Task: estimate the rVV10 result for a 2D form of Ir1 S4 Sn1 (space group P2/m, No. 10) (2 layers).
Answer: cleaving energy 0.47 J m⁻²